Computed values

Within r2SCAN+D3(BJ), the cesium rubidium gold chloride CsRbAuCl (space group R3m) is found to have an atomic volume of 40.9 Å³ per atom.